rev-vdW-DF2 predicts that outward diffusion of F on Si-terminated TiSi2 (C49) (021) (axes a < c < b, 1.2 F atoms/nm², from its most stable site 2.37 to 4.73 Å deep to that up to 2.37 Å deep) (remark: not checked against measurements; the real surface would probably be partly covered by its own adatoms; metastable, as a structure with a displaced host atom lies lower; a lower route may have been missed) has an overall barrier (without zero-point energy) of 0.02 eV, a zero-point correction to the barrier of -0.02 eV and a rate prefactor (300 °C) of 5.8e+12 s⁻¹. rev-vdW-DF2 gives near-surface N out-diffusion in Mo(100) (1.3 N atoms/nm², from its most stable site up to 2.15 Å deep to that on the surface) (remark: this method missed its lab check; run without spin, though it may be magnetic) an overall barrier (without zero-point energy) of 1.94 eV, a zero-point correction to the barrier of -0.02 eV and a rate prefactor (300 °C) of 6.5e+12 s⁻¹. rev-vdW-DF2//r2SCAN+rVV10 predicts that the reaction O-H* + O-Ta(NMe2)4* → (O)2Ta(NMe2)3* + HNMe2 (later ligand exchange; following O-H* + Ta(NMe2)5 → O-Ta(NMe2)4* + HNMe2; the grafted Ta is bonded to two O and one OH of the surface) on hydroxylated HfO2(001) of the monoclinic phase, with 7.6 bridging OH groups per nm² (1.06 nm² cell) (remark: r2SCAN+rVV10 missed its lab check on barriers; a higher saddle may lie on the way; other bonds change too; the path ends above the lowest product, and the step's own rise may be far lower) has an overall barrier (largest rise from any state to a later one, desorption included) of 0.62 eV. rev-vdW-DF2 predicts that outward diffusion of O at the Si-terminated ZrSi2(021) surface (axes c < a < b, 1.6 O atoms/nm², from its most stable site up to 2.58 Å deep to that on the surface) (remark: not checked against measurements; a lower route may have been missed) has an overall barrier (without zero-point energy) of 0.89 eV, a zero-point correction to the barrier of -0.03 eV and a rate prefactor (300 °C) of 7.2e+12 s⁻¹. rev-vdW-DF2//r2SCAN+rVV10 predicts that the etch step *OH + *OH → *O + H2O(g) (H2O forming from OH and a neighbouring OH; once the site has reacted with 2 HCl) on m-ZrO2(-111), clean surface (1.33 nm² cell) (remark: not checked against measurements; a better way to the gas may need less; the initial surface may have a lower form) has an overall barrier (largest rise from any state to a later one, desorption included) of 2.58 eV. r2SCAN+rVV10 predicts that the ligand transfer F* + Si(CH3)3(NMe2) → NMe2* + SiF(CH3)3, which hands NMe2 to the added Al atom (originally bonded to 5 F) on alpha-AlF3 (01-12) slab with one surplus AlF3 formula unit on the surface (1.92 nm² cell) (remark: this method missed its lab check on barriers; the product has a lower form) has an overall barrier (largest rise from any state to a later one, desorption included) of 2.43 eV. RPBE on rescaled rev-vdW-DF2 geometries gives hydrogen in-diffusion at Ru(10-11) (the most weakly bound atom of an adsorbed layer of 10.6 H atoms/nm² (7 per cell), with the others left on the surface, from its most stable site on the surface to that up to 2.15 Å deep) (remark: not checked against measurements; the saddle leads to a state with another adatom moved) an overall barrier (without zero-point energy) of 1.23 eV. BEEF-vdW on rescaled rev-vdW-DF2 geometries gives in-diffusion of H at ferromagnetic Ni(100) (1.8 H atoms/nm², from its most stable site up to 2.15 Å deep to that 2.15 to 4.3 Å deep) (remark: the same calculation in rev-vdW-DF2 missed its lab check) an overall barrier (without zero-point energy) of 0.33 eV. RPBE on rescaled rev-vdW-DF2 geometries predicts that N migration (outward) at Al3Ti(110) (Al termination) (the most weakly bound atom of an adsorbed layer of 5.7 N atoms/nm² (4 per cell), with the others left on the surface, from its most stable site 2.15 to 5 Å deep to that up to 2.15 Å deep) (remark: not checked against measurements; a lower route may have been missed) has an overall barrier (without zero-point energy) of 0.83 eV. HSE06-D3(BJ)//r2SCAN+rVV10 gives the reaction OH* + HCOOH → O2CH* + H2O (surface group's replacement) on hydroxylated hexagonal La2O3(0001), with 10.0 OH per nm² (1.20 nm² cell) (remark: not checked against measurements; no saddle was found; the product isn't quite the equation's) an overall barrier (largest rise from any state to a later one, desorption included) of 0.40 eV. rev-vdW-DF2 gives outward diffusion of S at the Si-terminated MnP-type RhSi(011) surface (axes b < a < c, 1.3 S atoms/nm², from its most stable site 2.15 to 4.3 Å deep to that up to 2.15 Å deep) (remark: not checked against measurements; a whole plane shifted sideways, so it may depend on the slab's size; a lower route may have been missed; the saddle leads to a state with a displaced host atom) an overall barrier (without zero-point energy) of 1.78 eV. rev-vdW-DF2//r2SCAN+rVV10 gives the reaction O-H* + Ti(NMe2)4 → O-Ti(NMe2)3* + HNMe2 (first ligand exchange) on GaAs(110), with one OH on each top Ga and one H on each top As (1.35 nm² cell) (remark: r2SCAN+rVV10 missed its lab check on barriers; the path ends above the lowest product, and the step's own rise may be far lower) an overall barrier (largest rise from any state to a later one, desorption included) of 0.23 eV.